First-principles data

Within HSE06 ΔSCF, the mean line of the regular O atoms inside the orthorhombic HfO2 in a stack of o-HfO2(100) on a-Al2O3 (remark: one small model of the interface) is found to have a core-level O 1s binding energy (from the valence band maximum of orthorhombic HfO2, calibrated to one measured line) of 527.32 eV.

A surface O atom (bonded to Si, and to Ga of the adsorbate; 0.3 Å below the adsorbate-free surface's top heavy atom) beside the adsorbed product of the step O-H* + GaMe3 → O-GaMe2* + CH4 on α-cristobalite SiO2(101) with 4.9 single silanols per nm² (coverage 0.61 per nm²) was studied in HSE06 ΔSCF on r²SCAN+rVV10 geometries (remark: its lab check passed, but had no case like this; the product may have lower forms), where its core-level O 1s binding energy (from the vacuum level of the adsorbate-free surface, calibrated to one measured line) equals 536.36 eV and its core-level O 1s binding-energy shift (relative to the substrate's own line) equals -1.59 eV.

Within LAK ΔSCF on r²SCAN geometries, an added O atom (bonded to 5 Ti at 2.06 to 2.25 Å; in the electrode's outer plane) at O on N's site (in the electrode's outer plane) in a stack of metal-insulator-metal stack (amorphous Al2O3, TiN(001) electrodes, O excess of 5.2 atoms/nm²) (remark: atoms' shifts narrowly missed their lab check; one small model of the interface; the stack has a lower, rebuilt form; the oxide's binding energies are probably too high) is found to have a core-level O 1s binding energy (from the Fermi level, calibrated to one measured line) of 530.62 eV.

Within PBEsol ΔSCF on r²SCAN+rVV10 geometries, a surface O atom (bonded to H and Al, and to Ta of the adsorbate; 0.6 Å below the adsorbate-free surface's top heavy atom) beside reacted Ta(NMe2)5 (turned into C10H31N5Ta (with H from the slab, on O)) on a-Al2O3 with OH coverage of 7.2 nm⁻² (at a coverage of 0.45/nm²) (remark: its lab check passed, but had no case like this; one small patch, and a learned potential made the glass; the surface is metastable, as it has a lower form; other products may be lower) is found to have a core-level O 1s binding energy (from the vacuum level of the adsorbate-free surface, calibrated to one measured line) of 536.77 eV and a core-level O 1s binding-energy shift (relative to the substrate's own line) of 0.73 eV.

Within PBEsol ΔSCF on r²SCAN+rVV10 geometries, an O atom (in CO; bonded to C) of reacted tricarbonyl(1,3-cyclohexadiene)ruthenium (split into C8H8O2Ru (on Ru) and CO (on Ru)) on bare Ru(0001) slab (at a coverage of 0.99/nm²) (remark: its lab check passed, but had no case like this; other products may be lower) is found to have a core-level O 1s binding energy (from the Fermi level, calibrated to one measured line) of 530.42 eV.

Within LAK ΔSCF on r²SCAN geometries, an O atom (bonded to 1 Ti at 2.02 Å and 2 Hf at 2.02 to 2.09 Å; 2.7 Å from the defect's centre; 2.0 Å into the monoclinic HfO2(010) from the electrode's outer plane) at C on O's site (2.2 Å into the monoclinic HfO2(010) from the electrode's outer plane) in a stack of monoclinic HfO2(010) between TiN(001) electrodes (remark: atoms' shifts narrowly missed their lab check; one small model of the interface; the stack has a lower, rebuilt form; includes a wider rearrangement of the stack; the oxide's binding energies are probably too high) is found to have a core-level O 1s binding energy (from the Fermi level, calibrated to one measured line) of 530.39 eV.

An O atom (bonded to S, and to Ti of the surface) of intact adsorbed MeSO3H on pristine TiN (100) facet (at a coverage of 0.86/nm²) was studied in PBEsol ΔSCF on r²SCAN+rVV10 geometries (remark: its lab check passed, but had no case like this; at best metastable, as a reacted form is lower), where its core-level O 1s binding energy (from the Fermi level, calibrated to one measured line) equals 534.00 eV.

The mean line of the regular O atoms inside the amorphous HfO2 in a stack of HfO2/SiO2 gate stack on Si0.75Ge0.25(001) biaxially strained to Si was studied in r²SCAN ΔSCF on HSE06 geometries (remark: one small model of the interface; the alloy is an ordered stand-in; includes this model's interface dipole), where its core-level O 1s binding energy (from the valence band maximum of Si0.75Ge0.25, calibrated to one measured line) equals 531.14 eV.

Within PBEsol ΔSCF on r²SCAN+rVV10 geometries, hydroxylated wurtzite ZnO(0001), with 5.6 bridging OH per nm² (remark: the slab has an unscreened polarization field) is found to have a core-level O 1s binding energy (interior line, about 5 Å deep, from the vacuum level, calibrated to one measured line) of 533.52 eV.

A surface O atom (bonded to 2 H and Zr; donating an H bond to S; 1.0 Å above the adsorbate-free surface's top heavy atom) beside reacted EtSH (split into C2H5S (on Zr) and H (on O)) on hydroxylated (-111) surface of monoclinic ZrO2 with 4.5 bridging OH groups per nm² (at a coverage of 0.75/nm²) was studied in HSE06 ΔSCF on r²SCAN+rVV10 geometries (remark: its lab check passed, but had no case like this; other products may be lower), where its core-level O 1s binding energy (from the vacuum level of the adsorbate-free surface, calibrated to one measured line) equals 538.02 eV and its core-level O 1s binding-energy shift (relative to the substrate's own line) equals 3.39 eV.

Within PBEsol ΔSCF on r²SCAN+rVV10 geometries, a surface O atom (bonded to 3 Hf, and to Al of the adsorbate; 2.9 Å below the adsorbate-free surface's top heavy atom) beside intact adsorbed AlMe2(OiPr) on a-HfO2 with OH coverage of 6.7 nm⁻² (at a coverage of 0.84/nm²) (remark: its lab check passed, but had no case like this; one small patch, and a learned potential made the glass) is found to have a core-level O 1s binding energy (from the vacuum level of the adsorbate-free surface, calibrated to one measured line) of 535.30 eV and a core-level O 1s binding-energy shift (relative to the substrate's own line) of 0.79 eV.

A surface O atom (bonded to Ga and In, and to Ga of the adsorbate; 0.2 Å below the adsorbate-free surface's top heavy atom) beside reacted GaMe3 (split into C2H6Ga (on O) and CH3 (on Ga)) on clean a-InGaZnO4 slab (at a coverage of 0.86/nm²) was studied in PBEsol ΔSCF on r²SCAN+rVV10 geometries (remark: its lab check passed, but had no case like this; one small patch, and a learned potential made the glass; other products may be lower), where its core-level O 1s binding energy (from the vacuum level of the adsorbate-free surface, calibrated to one measured line) equals 536.91 eV and its core-level O 1s binding-energy shift (relative to the substrate's own line) equals 0.82 eV.

A surface O atom (bonded to Ir, and to C of the adsorbate; 0.9 Å above the adsorbate-free surface's top heavy atom) beside reacted HCHO (split into CHO (on Ir and O) and H (on Ir)) on (2×2)-O_fcc/Ir(111) at θ_O = 0.25 (at a coverage of 0.98/nm²) was studied in RPBE ΔSCF on r²SCAN+rVV10 geometries (remark: other products may be lower), where its core-level O 1s binding energy (from the Fermi level, calibrated to one measured line) equals 531.38 eV.

An O atom (bonded to H and C, and to Rh of the surface; donating an H bond to O) of intact adsorbed acetylacetone (enol) on bare Rh(111) slab (at a coverage of 1.01/nm²) was studied in PBEsol ΔSCF on r²SCAN+rVV10 geometries (remark: its lab check passed, but had no case like this), where its core-level O 1s binding energy (from the Fermi level, calibrated to one measured line) equals 532.23 eV.

An O atom (bonded to Mo, and to Si and Co of the surface; one of 2 alike) of intact adsorbed MoO2Cl2 on clean CoSi2(111) with the surface stacking sequence Si/Co/Si (at a coverage of 0.91/nm²) was studied in PBEsol ΔSCF on r²SCAN+rVV10 geometries (remark: its lab check passed, but had no case like this; partly dissociated, with a bond stretched by over 18%), where its core-level O 1s binding energy (from the Fermi level, calibrated to one measured line) equals 530.58 eV.

An O atom (in C3NiO3; bonded to C; one of 3 alike) of reacted Ni(CO)4 (split into C3NiO3 (on Ni and Si) and CO (on Ni)) on clean NiSi(010) slab (Miller indices referred to the Pnma cell with b shortest) (at a coverage of 0.89/nm²) was studied in PBEsol ΔSCF on r²SCAN+rVV10 geometries (remark: its lab check passed, but had no case like this; the thin slab distorts; the surface is metastable, as it has a lower form; other products may be lower), where its core-level O 1s binding energy (from the Fermi level, calibrated to one measured line) equals 532.87 eV.